Simulation summary

compound & system & functional & remark & result \\
\hline
hydroxylated ($\bar{1}$11) surface of monoclinic HfO$_{2}$ with 2.3 terminal and 2.3 bridging OH groups per nm² & F atom (in C2F3O2; bonded to C; one of 3 alike) of the adsorbed product of the step OH* + CF3COOH → O2CCF3* + H2O, surface concentration Γ = 0.76 nm⁻² & r2SCAN on r2SCAN+rVV10 geometries & the product may have lower forms & initial-state Bader charge of F (no core hole) -0.67 e; Bader charge on core-ionised F, counting the hole's positive charge 0.07 e; extra electrons in the adsorbate's Bader volumes with the core hole relative to the ground state (overestimate of charge transfer) 0.11 \\
α-quartz SiO$_{2}$ & S–F defect pair (S$_{\mathrm{O}}$–F$_{\mathrm{O}}$), charge -1, atom: F with 1 Si at 1.68 Å, part of the defect & DFT-r2SCAN & - & ground-state partial charge on fluorine from Bader analysis -0.88 e \\
bare α-Al$_{2}$O$_{3}$ (0001) substrate & F atom (bonded to C; F-C 1.33 Å; one of 3 alike) of intact adsorbed hexafluorobutadiene, surface concentration Γ = 0.73 nm⁻² & r2SCAN on r2SCAN+rVV10 geometries & - & initial-state Bader charge of F (no core hole) -0.66 e; Bader charge on core-ionised F, counting the hole's positive charge 0.06 e; extra electrons in the adsorbate's Bader volumes with the core hole relative to the ground state (overestimate of charge transfer) 0.22; full span of initial-state F 1s XPS shifts within the set of like atoms (highest − lowest) 0.41 eV \\